First-principles data

CH2NCH2 adsorbed on the Ir(111) surface / rev-vdW-DF2 / nearest-neighbour C_ads–Ir_surf distance 2.14 Å / nearest-neighbour N_ads–Ir_surf distance 2.09 Å / d(C–H) in the adsorbate 1.10 Å / d(C–N) in the adsorbate 1.41 Å